Simulation summary

Y2Sc2GaN5 [Cm] by LAK → hole effective mass mh* harmonically averaged over directions 0.542 m0
gray antimony (Sb) by PBEsol+D3(BJ) (remark: doubtful) → D(E) averaged from about 0.2 eV below to about 0.2 eV above EF 0.135 states/eV per atom
monoclinic BeCd4Se2Te3 [Cm, no. 8], under uniaxial strain of +2% in the [001] direction, other dimensions fixed by PBEsol → energy relative to the unstrained structure 2.057 meV atom⁻¹, stress along the uniaxial loading direction (positive for tension) 1.268 GPa
rhombohedral ScGaO3 [R3c, no. 161], at 10 GPa by PW91 → theoretical E_gap 4.18 eV